Compound	Space group	System	Method	Strain-induced change in total energy [meV per atom]	σ (uniaxial, tension positive) [GPa]
AlB2-type TiB2	P6/mmm	-0.75% uniaxial strain along [11-20]	CHGNet 0.3.0 (machine-learned potential)	0.285	-1.258